Relaxed structures from a DFT study of an O vacancy holding one H in amorphous In2O3 (in cells of 150 atoms)

They can include metastable forms and reference structures, such as a clean host or a free molecule. Learned potentials proposed many of the starting structures, and made any amorphous part.

A periodic cell (HIn60O89, charge +1), relaxed in r2SCAN:
150
Lattice="12.608 0 0 0 12.608 0 0 0 12.608" pbc="T T T"
O 10.96 7.294 0.231
In 7.473 9.329 0.183
O 2.175 3.069 0.321
O 4.069 11.299 0.389
O 9.447 0.168 0.561
In 11.923 5.395 0.618
In 11.062 1.545 0.786
O 6.725 0.898 0.882
O 4.194 5.406 1.024
In 6.048 6.466 1.119
O 2.88 8.123 1.11
O 8.222 6.717 1.175
In 10.608 11.034 1.344
O 12.042 3.299 1.456
O 9.041 9.569 1.537
In 8.56 4.623 1.63
In 4.478 9.461 1.647
O 12.094 12.531 1.576
In 4.739 3.31 1.69
O 6.464 10.34 1.712
O 1.754 10.851 1.827
O 9.426 2.661 1.876
O 1.188 5.654 1.855
In 1.004 8.923 1.944
In 5.333 12.313 1.934
In 10.006 7.726 2.083
O 6.51 4.46 2.225
In 8.318 0.946 2.329
In 1.418 3.447 2.252
O 11.022 5.792 2.515
In 3.195 6.441 2.605
O 11.629 9.143 2.591
O 4.44 1.507 2.651
O 5.193 7.659 2.664
O 4.276 10.925 3.148
In 0.938 12.195 3.1
In 10.819 3.674 3.241
O 3.231 4.095 3.177
In 7.949 10.446 3.22
O 9.583 11.852 3.161
O 1.435 1.601 3.4
O 6.958 12.448 3.48
O 1.62 7.776 3.585
O 8.95 4.761 3.744
In 0.224 6.133 3.721
O 9.369 8.167 4.046
O 0.112 4.028 4.065
O 7.793 2.443 4.425
In 6.854 4.354 4.398
O 12.26 11.15 4.448
In 3.424 1.439 4.468
O 10.869 1.914 4.455
O 3.956 6.453 4.704
In 5.665 7.926 4.714
In 11.34 9.095 4.783
O 6.801 9.823 4.772
O 2.284 12.105 4.899
O 7.064 6.341 5.102
In 9.412 6.357 5.124
In 10.555 12.272 5.059
In 0.364 2.224 5.205
O 11.529 6.935 5.17
In 4.133 11.018 5.178
In 6.846 0.817 5.317
O 5.214 3.424 5.301
In 3.337 4.55 5.324
O 3.985 8.984 5.541
O 4.859 0.36 5.605
O 1.503 5.819 5.579
In 2.275 7.803 5.64
O 2.42 2.645 5.842
In 9.379 2.622 5.776
O 9.954 10.319 5.819
O 8.873 0.448 6.043
O 10.314 4.561 6.149
O 0.638 9.178 6.203
O 12.27 0.563 6.341
In 0.838 11.38 6.253
In 7.965 9.915 6.505
In 12.389 5.368 6.689
O 6.344 8.396 6.851
O 0.095 3.292 7.005
O 7.401 4.435 7.086
In 6.927 6.48 7.31
O 9.053 6.671 7.324
O 6.66 1.44 7.399
In 5.669 3.32 7.426
O 4.136 10.981 7.355
O 3.8 4.424 7.469
In 4.586 9.037 7.806
O 7.142 11.422 7.828
O 9.492 2.434 7.884
O 12.054 7.042 7.94
O 2.759 7.912 7.87
In 5.18 0.02 7.971
In 2.136 3.086 8.061
In 9.331 4.628 8.107
In 8.646 0.426 8.195
In 11.609 1.964 8.211
O 1.27 11.003 8.225
O 8.718 9.279 8.325
In 0.8 8.897 8.41
O 3.359 1.207 8.493
O 1.371 5.13 8.494
In 10.275 8.034 8.473
O 10.796 0.129 8.626
In 3.268 6.019 8.759
O 5.39 6.594 8.76
O 0.796 1.855 9.301
O 11.124 4.118 9.263
O 11.556 9.574 9.362
In 1.814 12.572 9.421
O 5.524 3.16 9.469
O 5.539 9.386 9.695
In 7.594 10.272 9.689
In 12.43 5.846 9.76
O 8.476 4.867 10.028
O 5.383 0.098 10.127
O 8.778 12.062 10.094
O 0.861 7.706 10.246
In 11.103 11.547 10.245
O 2.732 3.445 10.27
O 10.579 6.977 10.266
In 4.221 1.867 10.501
In 5.811 7.423 10.648
In 9.923 3.394 10.878
In 6.74 3.84 10.938
O 3.576 6.506 10.854
O 2.896 10.06 10.853
O 7.907 8.255 10.997
O 0.506 12.06 11.006
H 2.862 0.561 11.117
In 4.813 10.92 11.083
O 8.165 2.32 11.194
In 0.847 2.832 11.247
O 11.473 2.097 11.44
In 11.67 8.622 11.358
O 0.425 4.918 11.536
In 8.954 6.477 11.551
In 2.414 8.141 11.605
O 6.91 10.941 11.591
In 7.799 0.318 11.774
O 6.644 5.761 11.771
In 3.275 4.639 11.915
O 10.673 10.397 11.929
O 4.976 3.172 12.152
In 1.795 11.166 12.377
O 9.831 4.736 12.523
O 0.739 9.218 12.493
O 5.558 8.29 12.584

A periodic cell (HIn60O89, charge +1), relaxed in HSE06:
150
Lattice="12.608 0 0 0 12.608 0 0 0 12.608" pbc="T T T"
O 10.953 7.291 0.234
In 7.478 9.338 0.164
O 2.153 3.112 0.32
O 4.081 11.286 0.385
O 9.459 0.172 0.544
In 11.916 5.395 0.635
In 11.066 1.554 0.8
O 6.738 0.851 0.863
O 4.204 5.404 1.04
In 6.054 6.463 1.112
O 2.889 8.132 1.121
O 8.221 6.692 1.175
In 10.598 11.036 1.331
O 12.037 3.3 1.482
O 9.038 9.565 1.529
In 4.503 9.453 1.638
O 12.054 12.539 1.603
In 4.736 3.318 1.71
In 8.562 4.615 1.65
O 6.472 10.352 1.686
O 1.72 10.874 1.805
O 9.42 2.647 1.898
O 1.191 5.65 1.876
In 5.325 12.315 1.928
In 1.012 8.938 1.952
In 10.009 7.723 2.081
O 6.517 4.447 2.236
In 8.32 0.925 2.292
In 1.416 3.451 2.259
O 11.035 5.794 2.521
O 4.434 1.505 2.645
In 3.19 6.449 2.595
O 11.635 9.139 2.588
O 5.215 7.658 2.655
O 4.301 10.909 3.138
O 9.569 11.849 3.146
In 0.911 12.199 3.095
In 10.825 3.675 3.25
O 3.229 4.071 3.179
In 7.93 10.47 3.193
O 1.418 1.596 3.404
O 6.963 12.475 3.473
O 1.607 7.778 3.581
O 8.965 4.76 3.748
In 0.229 6.129 3.73
O 9.41 8.121 4.045
O 0.109 4.029 4.077
In 6.852 4.369 4.399
O 12.249 11.152 4.446
In 3.401 1.429 4.453
O 10.868 1.928 4.466
O 7.777 2.481 4.493
O 3.941 6.451 4.669
In 5.668 7.919 4.704
O 6.86 9.772 4.747
In 11.331 9.085 4.769
O 2.269 12.089 4.886
In 10.545 12.267 5.046
O 7.062 6.335 5.117
In 9.43 6.341 5.14
In 0.362 2.228 5.215
O 11.545 6.925 5.18
In 4.109 11.017 5.16
In 6.839 0.832 5.314
O 5.221 3.482 5.328
In 3.339 4.555 5.322
O 3.988 8.98 5.519
O 4.851 0.357 5.561
O 1.51 5.829 5.592
In 2.276 7.811 5.627
O 2.422 2.65 5.829
In 9.39 2.622 5.781
O 9.953 10.313 5.798
O 8.874 0.448 6.034
O 10.304 4.562 6.175
O 0.645 9.181 6.207
In 0.823 11.382 6.245
O 12.265 0.56 6.326
In 7.975 9.91 6.494
In 12.394 5.376 6.692
O 6.335 8.399 6.839
O 0.098 3.299 7.011
O 7.378 4.466 7.17
In 6.927 6.499 7.317
O 9.05 6.67 7.336
O 4.17 10.975 7.322
O 6.625 1.438 7.384
In 5.664 3.332 7.44
O 3.787 4.428 7.483
In 4.591 9.037 7.798
O 7.163 11.427 7.797
O 9.487 2.428 7.875
O 12.037 7.035 7.948
O 2.768 7.92 7.861
In 5.164 0.023 7.955
In 2.134 3.101 8.066
In 9.314 4.624 8.125
In 8.664 0.422 8.175
In 11.603 1.997 8.229
O 1.276 11.017 8.212
O 8.715 9.275 8.321
In 0.798 8.903 8.401
O 3.339 1.214 8.483
O 1.369 5.138 8.512
In 10.264 8.027 8.491
O 10.81 0.163 8.665
In 3.263 6.033 8.76
O 5.383 6.62 8.766
O 0.79 1.88 9.311
O 11.103 4.111 9.269
O 11.558 9.565 9.359
In 1.793 12.6 9.403
O 5.532 3.141 9.482
O 5.55 9.389 9.684
In 7.581 10.295 9.652
In 12.421 5.856 9.757
O 5.332 0.071 10.097
O 8.49 4.863 10.061
O 8.762 12.072 10.066
O 0.86 7.717 10.237
In 11.136 11.531 10.23
O 2.737 3.445 10.282
O 10.579 6.988 10.279
In 4.212 1.859 10.489
In 5.833 7.427 10.646
In 9.929 3.403 10.905
In 6.745 3.831 10.941
O 3.554 6.484 10.86
O 2.925 10.015 10.882
O 7.91 8.23 11.011
O 0.534 12.024 10.989
H 2.856 0.564 11.117
In 4.821 10.908 11.083
O 8.174 2.326 11.21
In 0.848 2.872 11.249
In 11.677 8.616 11.364
O 11.487 2.128 11.474
O 0.357 4.926 11.532
In 8.963 6.47 11.569
In 2.41 8.114 11.612
O 6.924 10.937 11.562
In 7.825 0.315 11.76
O 6.612 5.746 11.765
In 3.327 4.619 11.917
O 10.708 10.405 11.921
O 4.978 3.155 12.169
In 1.816 11.131 12.358
O 9.823 4.731 12.548
O 0.748 9.186 12.5
O 5.577 8.284 12.58

A periodic cell (HIn60O89, net moment 1 μB), relaxed in r2SCAN:
150
Lattice="12.608 0 0 0 12.608 0 0 0 12.608" pbc="T T T"
O 5.615 8.293 0.022
O 10.84 7.285 0.164
In 7.49 9.347 0.202
O 4.035 11.328 0.394
O 9.392 0.114 0.57
In 11.916 5.403 0.556
In 10.926 1.531 0.732
O 2.594 3.543 0.827
O 4.277 5.563 0.823
O 6.704 0.877 0.876
O 2.938 8.226 0.974
In 6.097 6.506 1.191
O 8.23 6.723 1.242
In 10.636 11.038 1.348
O 12.062 3.25 1.438
In 1.279 2.215 1.503
O 12.129 0.013 1.608
In 8.572 4.623 1.644
O 0.973 6.349 1.591
O 9.043 9.589 1.562
In 4.56 3.509 1.743
In 4.463 9.496 1.692
O 6.433 10.334 1.738
In 0.952 8.691 1.827
O 1.661 10.697 1.808
O 9.423 2.648 1.854
In 5.278 12.382 1.933
In 10.011 7.72 2.077
O 6.506 4.476 2.213
In 8.267 0.972 2.343
In 3.109 6.488 2.309
O 11.011 5.745 2.443
O 4.332 1.604 2.636
O 11.636 9.141 2.553
O 5.043 7.608 2.768
O 4.198 11.017 3.136
O 9.574 11.885 3.145
In 10.869 3.684 3.216
In 7.936 10.477 3.226
In 0.991 12.008 3.17
O 3.548 4.713 3.335
O 1.439 1.468 3.41
O 6.907 12.45 3.476
In 0.321 6.122 3.618
O 1.794 7.77 3.609
O 8.992 4.678 3.755
O 9.415 8.157 4.046
O 7.782 2.4 4.347
O 12.58 4.191 4.3
O 10.881 1.927 4.433
In 6.825 4.327 4.379
In 3.493 1.465 4.532
O 12.235 11.115 4.479
In 5.698 7.908 4.763
In 11.321 9.084 4.76
O 6.792 9.822 4.768
O 7.203 6.347 4.919
O 2.276 12.065 4.97
In 10.546 12.297 5.029
In 0.386 2.277 5.147
In 9.413 6.334 5.104
O 11.603 6.923 5.067
In 4.13 10.987 5.185
In 6.84 0.817 5.318
O 5.224 3.262 5.283
In 3.504 4.676 5.42
O 3.965 8.953 5.47
O 4.868 0.31 5.636
O 1.673 5.886 5.601
In 9.355 2.659 5.715
In 2.211 7.901 5.707
O 2.418 2.708 5.766
O 9.923 10.339 5.75
O 8.863 0.459 6.013
O 4.689 6.359 5.963
O 10.292 4.572 6.166
O 0.572 9.197 6.236
O 12.264 0.595 6.286
In 0.79 11.399 6.304
In 12.407 5.328 6.503
In 7.988 9.891 6.513
O 7.377 4.368 6.944
O 6.439 8.43 6.895
O 0.116 3.289 6.993
In 6.676 6.369 7.103
O 8.934 6.668 7.285
O 6.672 1.377 7.417
In 5.686 3.233 7.433
O 4.149 10.907 7.361
O 3.814 4.245 7.566
O 9.464 2.426 7.832
In 4.641 8.965 7.811
O 7.142 11.389 7.839
O 12.038 6.949 7.861
O 2.732 7.977 7.901
In 2.126 3.023 8.024
In 5.196 12.552 7.983
In 11.569 1.925 8.101
In 9.281 4.651 8.064
In 8.644 0.395 8.172
O 8.865 9.394 8.33
O 1.242 10.987 8.252
In 10.243 7.945 8.418
In 0.764 8.88 8.428
O 3.393 1.165 8.488
O 1.459 5.07 8.528
O 10.782 0.074 8.55
In 3.331 6.033 8.609
O 5.403 6.63 8.788
O 0.767 1.748 9.174
O 11.116 4.053 9.23
O 11.538 9.533 9.351
O 5.539 3.162 9.479
In 1.867 12.512 9.453
In 12.437 5.769 9.676
O 5.547 9.378 9.725
In 7.618 10.231 9.697
O 8.448 4.835 9.981
O 5.43 0.073 10.141
O 8.785 12.057 10.093
O 10.573 6.904 10.207
O 0.814 7.634 10.21
In 11.085 11.534 10.213
O 2.632 3.232 10.426
In 4.275 1.829 10.503
In 5.834 7.414 10.68
In 9.864 3.389 10.815
O 3.562 6.502 10.758
O 2.88 10.079 10.823
In 6.728 3.847 10.979
O 7.94 8.278 11
O 0.484 12.064 11.009
H 2.927 0.421 11.062
In 0.669 2.713 11.065
In 4.809 10.905 11.105
O 8.132 2.304 11.208
In 11.619 8.588 11.311
O 11.323 1.984 11.361
O 0.363 4.776 11.488
In 8.957 6.469 11.541
In 2.4 8.129 11.501
O 6.91 10.929 11.595
In 7.765 0.303 11.757
In 3.338 4.645 11.796
O 6.735 5.786 11.792
O 10.689 10.403 11.93
O 4.996 3.177 12.124
O 0.71 9.171 12.4
In 1.747 11.108 12.378
O 9.809 4.703 12.495

A periodic cell (HIn60O89, net moment 1 μB), relaxed in HSE06:
150
Lattice="12.608 0 0 0 12.608 0 0 0 12.608" pbc="T T T"
O 5.633 8.293 0.017
O 10.829 7.288 0.164
In 7.491 9.364 0.184
O 4.05 11.325 0.392
O 9.405 0.123 0.558
In 11.908 5.421 0.567
In 10.947 1.53 0.757
O 2.624 3.572 0.849
O 4.301 5.569 0.842
O 6.717 0.843 0.865
O 2.946 8.231 0.987
In 6.108 6.512 1.182
O 8.228 6.702 1.243
In 10.61 11.033 1.326
In 1.297 2.275 1.523
O 12.062 3.254 1.464
O 0.976 6.35 1.601
O 9.035 9.582 1.557
O 12.075 12.584 1.625
In 8.568 4.611 1.654
In 4.481 9.496 1.682
O 6.44 10.346 1.716
In 4.564 3.527 1.776
In 0.962 8.694 1.839
O 1.638 10.71 1.789
O 9.423 2.633 1.868
In 5.272 12.39 1.927
In 10.007 7.714 2.074
O 6.512 4.467 2.226
In 8.273 0.955 2.315
In 3.119 6.498 2.31
O 11.023 5.748 2.445
O 4.328 1.613 2.645
O 11.644 9.117 2.56
O 5.063 7.615 2.762
O 4.231 11.006 3.13
O 9.553 11.877 3.137
In 0.944 12.009 3.147
In 10.87 3.695 3.223
In 7.913 10.496 3.205
O 3.551 4.739 3.347
O 1.414 1.458 3.399
O 6.91 12.478 3.469
In 0.32 6.127 3.615
O 1.793 7.756 3.613
O 9.003 4.683 3.744
O 9.442 8.115 4.043
O 12.576 4.202 4.308
O 10.887 1.938 4.432
O 7.777 2.429 4.399
In 6.828 4.338 4.382
In 3.46 1.437 4.522
O 12.223 11.112 4.481
In 11.31 9.071 4.748
In 5.699 7.902 4.761
O 6.845 9.777 4.751
O 7.209 6.334 4.938
O 2.258 12.05 4.943
In 10.531 12.281 5.019
In 0.38 2.282 5.149
In 9.411 6.323 5.116
O 11.617 6.919 5.07
In 4.105 10.982 5.171
In 6.83 0.833 5.312
O 5.237 3.309 5.304
In 3.512 4.688 5.426
O 3.959 8.951 5.45
O 4.859 0.306 5.598
O 1.68 5.89 5.63
In 9.371 2.646 5.713
O 2.417 2.705 5.746
In 2.211 7.902 5.709
O 9.926 10.324 5.744
O 8.861 0.452 6.001
O 4.701 6.366 5.956
O 10.274 4.565 6.17
O 0.585 9.2 6.248
O 12.259 0.595 6.276
In 0.781 11.402 6.292
In 12.393 5.331 6.483
In 7.995 9.882 6.51
O 6.433 8.434 6.887
O 0.118 3.298 6.991
O 7.353 4.399 7.028
In 6.661 6.38 7.109
O 8.942 6.662 7.29
O 4.187 10.899 7.331
O 6.644 1.373 7.402
In 5.679 3.24 7.44
O 3.806 4.256 7.573
O 9.464 2.415 7.813
In 4.647 8.961 7.811
O 7.163 11.394 7.819
O 12.021 6.921 7.862
O 2.741 7.981 7.901
In 2.122 3.036 8.015
In 5.185 12.553 7.968
In 11.566 1.946 8.106
In 9.267 4.645 8.071
In 8.656 0.392 8.154
O 1.261 11.011 8.235
O 8.854 9.372 8.331
In 10.24 7.933 8.425
In 0.776 8.9 8.428
O 3.374 1.185 8.476
O 10.79 0.103 8.583
O 1.471 5.053 8.581
In 3.318 6.041 8.627
O 5.379 6.669 8.792
O 0.76 1.781 9.183
O 11.096 4.043 9.231
O 11.545 9.524 9.343
In 1.842 12.546 9.444
O 5.541 3.154 9.483
In 12.428 5.776 9.666
O 5.559 9.389 9.719
In 7.613 10.249 9.673
O 8.465 4.83 10
O 5.373 0.055 10.111
O 8.774 12.064 10.071
O 10.572 6.916 10.216
O 0.817 7.644 10.194
In 11.102 11.514 10.198
In 4.27 1.829 10.488
O 2.634 3.219 10.482
In 5.856 7.428 10.676
In 9.873 3.398 10.84
O 3.547 6.477 10.775
O 2.905 10.028 10.86
H 2.91 0.399 11.043
In 6.738 3.84 10.972
O 7.941 8.27 11.012
O 0.492 12.017 10.991
In 0.66 2.758 11.062
In 4.811 10.901 11.105
O 8.142 2.306 11.207
In 11.623 8.581 11.31
O 11.338 2.018 11.404
O 0.289 4.789 11.484
In 8.956 6.465 11.549
In 2.394 8.096 11.515
O 6.919 10.938 11.571
In 7.795 0.305 11.75
In 3.405 4.627 11.809
O 6.723 5.783 11.773
O 10.701 10.399 11.914
O 5.017 3.167 12.126
O 0.711 9.133 12.409
In 1.75 11.069 12.358
O 9.791 4.706 12.513

A periodic cell (HIn60O89, charge -1), relaxed in r2SCAN:
150
Lattice="12.608 0 0 0 12.608 0 0 0 12.608" pbc="T T T"
O 5.628 8.315 0.026
O 10.851 7.266 0.161
In 7.5 9.367 0.19
O 4.035 11.343 0.388
O 9.376 0.112 0.567
In 11.94 5.362 0.557
In 10.95 1.521 0.731
O 4.326 5.62 0.798
O 6.697 0.887 0.867
O 2.577 3.754 1.014
O 2.942 8.242 0.974
In 6.126 6.532 1.213
In 1.345 2.171 1.317
O 8.25 6.716 1.252
In 10.593 11.02 1.33
O 12.064 3.242 1.459
In 8.59 4.61 1.643
O 0.975 6.374 1.585
O 9.031 9.569 1.577
O 12.049 12.542 1.614
In 4.471 9.51 1.687
O 6.439 10.365 1.72
In 4.567 3.554 1.763
In 0.959 8.702 1.832
O 1.666 10.71 1.809
O 9.425 2.635 1.853
In 5.27 12.404 1.923
In 10.026 7.704 2.08
O 6.531 4.479 2.207
In 8.264 0.968 2.331
In 3.116 6.481 2.284
O 11.03 5.744 2.442
O 4.347 1.629 2.633
O 11.64 9.118 2.56
O 5.063 7.646 2.772
O 4.213 11.027 3.134
In 0.941 12.043 3.131
In 10.892 3.675 3.205
In 7.91 10.491 3.227
O 9.544 11.878 3.153
O 1.424 1.494 3.327
O 3.712 4.809 3.386
O 6.888 12.47 3.473
In 0.324 6.128 3.615
O 1.806 7.767 3.608
O 9.01 4.679 3.756
O 9.421 8.143 4.053
O 7.791 2.416 4.343
O 12.567 4.213 4.342
O 10.887 1.923 4.431
In 6.825 4.338 4.368
In 3.441 1.435 4.49
O 12.227 11.112 4.469
In 5.693 7.903 4.775
In 11.32 9.078 4.758
O 6.789 9.819 4.774
O 7.202 6.347 4.928
O 2.263 12.074 4.939
In 10.539 12.296 5.024
In 0.4 2.276 5.125
In 9.425 6.326 5.111
O 11.614 6.922 5.076
In 4.124 10.995 5.179
In 6.813 0.858 5.303
O 5.26 3.273 5.311
In 3.524 4.674 5.446
O 3.963 8.96 5.475
O 4.846 0.324 5.623
O 1.69 5.881 5.601
O 2.428 2.717 5.737
In 9.365 2.661 5.71
In 2.216 7.895 5.706
O 9.928 10.336 5.758
O 8.848 0.459 5.995
O 4.691 6.377 6.014
O 10.295 4.571 6.179
O 0.573 9.189 6.225
O 12.275 0.593 6.271
In 0.786 11.394 6.284
In 12.424 5.313 6.509
In 7.993 9.891 6.513
O 6.442 8.437 6.908
O 0.131 3.265 6.999
O 7.385 4.38 6.975
In 6.68 6.375 7.12
O 8.938 6.674 7.286
O 6.671 1.377 7.411
In 5.697 3.24 7.447
O 4.153 10.912 7.356
O 3.813 4.236 7.584
O 9.466 2.415 7.826
In 4.636 8.967 7.812
O 7.139 11.386 7.837
O 12.046 6.936 7.871
O 2.732 7.974 7.909
In 5.192 12.563 7.973
In 11.573 1.926 8.126
In 2.117 3.023 8.061
In 9.281 4.651 8.074
In 8.647 0.391 8.152
O 1.261 10.965 8.224
O 8.872 9.393 8.333
In 10.251 7.939 8.419
In 0.759 8.858 8.423
O 10.786 0.055 8.522
O 3.394 1.175 8.467
O 1.456 5.079 8.509
In 3.336 6.027 8.627
O 5.407 6.628 8.812
O 0.767 1.728 9.203
O 11.095 4.054 9.215
O 11.543 9.523 9.344
In 1.868 12.486 9.434
O 5.56 3.16 9.487
In 12.443 5.727 9.697
O 5.54 9.382 9.727
In 7.616 10.233 9.691
O 8.443 4.834 9.991
O 5.43 0.087 10.131
O 8.782 12.067 10.081
O 10.573 6.893 10.204
O 0.806 7.615 10.222
In 11.067 11.531 10.206
O 2.638 3.232 10.425
In 4.269 1.844 10.489
In 5.827 7.417 10.699
In 9.855 3.378 10.819
O 3.54 6.489 10.771
O 2.878 10.074 10.83
H 2.948 0.34 10.987
In 6.705 3.862 11.01
O 7.942 8.282 10.999
O 0.462 12.022 10.98
In 4.801 10.92 11.097
O 8.102 2.32 11.223
In 0.702 2.533 11.188
O 11.245 1.923 11.325
In 11.617 8.577 11.31
O 0.361 4.694 11.485
In 8.964 6.465 11.543
In 2.391 8.129 11.506
O 6.907 10.941 11.582
In 7.763 0.317 11.748
In 3.263 4.641 11.85
O 6.755 5.802 11.803
O 10.64 10.376 11.906
O 4.954 3.179 12.142
O 0.701 9.18 12.403
In 1.734 11.121 12.376
O 9.814 4.697 12.495

A periodic cell (HIn60O89, charge -1), relaxed in HSE06:
150
Lattice="12.608 0 0 0 12.608 0 0 0 12.608" pbc="T T T"
O 5.644 8.312 0.02
O 10.843 7.265 0.16
In 7.501 9.382 0.175
O 4.055 11.335 0.389
O 9.388 0.119 0.554
In 11.933 5.373 0.569
In 10.959 1.533 0.747
O 4.339 5.618 0.821
O 6.712 0.848 0.857
O 2.608 3.74 1.005
O 2.949 8.245 0.989
In 6.131 6.534 1.199
In 1.338 2.2 1.323
O 8.244 6.698 1.252
In 10.576 11.024 1.307
O 12.053 3.252 1.485
O 0.981 6.367 1.597
O 9.032 9.567 1.564
O 12.009 12.537 1.629
In 8.58 4.599 1.654
In 4.491 9.505 1.678
O 6.45 10.366 1.707
In 4.563 3.563 1.796
In 0.969 8.704 1.842
O 1.636 10.726 1.784
O 9.416 2.621 1.869
In 5.269 12.405 1.921
In 10.025 7.698 2.074
O 6.53 4.471 2.223
In 8.271 0.947 2.303
In 3.121 6.489 2.288
O 11.042 5.752 2.446
O 4.352 1.63 2.643
O 11.651 9.093 2.567
O 5.083 7.647 2.766
O 4.242 11.012 3.128
O 9.534 11.869 3.145
In 0.907 12.043 3.115
In 10.89 3.688 3.216
In 7.903 10.5 3.21
O 1.407 1.483 3.317
O 3.685 4.82 3.392
O 6.901 12.49 3.467
In 0.32 6.132 3.615
O 1.802 7.756 3.612
O 9.018 4.688 3.744
O 9.445 8.109 4.043
O 10.893 1.936 4.432
O 7.784 2.447 4.406
O 12.56 4.224 4.355
In 6.83 4.35 4.375
In 3.414 1.416 4.478
O 12.22 11.108 4.466
In 11.312 9.067 4.746
In 5.695 7.901 4.77
O 6.845 9.776 4.758
O 7.21 6.339 4.945
O 2.25 12.058 4.918
In 10.533 12.282 5.015
In 0.396 2.283 5.13
In 9.423 6.319 5.12
O 11.623 6.921 5.081
In 4.102 10.993 5.166
In 6.811 0.862 5.301
O 5.265 3.326 5.329
In 3.525 4.686 5.451
O 3.959 8.961 5.455
O 4.842 0.322 5.584
O 1.693 5.89 5.628
In 9.384 2.647 5.714
O 2.427 2.715 5.715
In 2.217 7.898 5.706
O 9.932 10.322 5.749
O 8.852 0.45 5.987
O 4.702 6.385 5.997
O 10.276 4.565 6.182
O 0.585 9.193 6.236
O 12.272 0.589 6.255
In 0.779 11.396 6.273
In 12.412 5.317 6.497
In 8.001 9.884 6.513
O 6.436 8.443 6.9
O 0.135 3.272 7.003
O 7.356 4.415 7.055
In 6.662 6.388 7.122
O 8.944 6.671 7.289
O 4.193 10.906 7.328
O 6.643 1.374 7.395
In 5.686 3.247 7.448
O 3.802 4.251 7.591
O 9.462 2.406 7.812
In 4.642 8.965 7.813
O 7.164 11.394 7.819
O 12.03 6.915 7.875
O 2.74 7.982 7.908
In 5.181 12.567 7.961
In 8.662 0.389 8.137
In 11.569 1.959 8.146
In 2.113 3.043 8.073
In 9.264 4.65 8.079
O 1.276 10.987 8.21
O 8.861 9.373 8.335
In 10.246 7.927 8.428
In 0.767 8.873 8.421
O 3.376 1.191 8.46
O 1.46 5.075 8.548
O 10.797 0.089 8.552
In 3.32 6.038 8.645
O 5.38 6.675 8.812
O 0.758 1.76 9.224
O 11.07 4.051 9.208
O 11.548 9.514 9.336
In 1.842 12.521 9.425
O 5.565 3.153 9.485
In 12.431 5.73 9.692
O 5.554 9.397 9.72
In 7.613 10.252 9.67
O 8.458 4.833 10.008
O 5.378 0.072 10.106
O 8.777 12.072 10.062
O 10.57 6.905 10.215
O 0.808 7.623 10.208
In 11.084 11.514 10.189
In 4.268 1.848 10.472
O 2.647 3.229 10.454
In 5.854 7.434 10.691
In 9.862 3.393 10.839
O 3.522 6.464 10.788
O 2.906 10.023 10.868
H 2.933 0.307 10.974
In 6.717 3.857 10.997
O 7.944 8.276 11.011
O 0.47 11.977 10.961
In 4.804 10.919 11.098
O 8.109 2.321 11.217
In 0.702 2.56 11.212
In 11.623 8.569 11.309
O 11.245 1.953 11.357
O 0.278 4.693 11.479
In 2.387 8.096 11.52
In 8.963 6.462 11.553
O 6.917 10.95 11.561
In 7.792 0.32 11.74
O 6.739 5.8 11.783
In 3.335 4.618 11.858
O 10.663 10.376 11.894
O 4.982 3.17 12.137
O 0.705 9.142 12.41
In 1.74 11.082 12.352
O 9.789 4.699 12.515
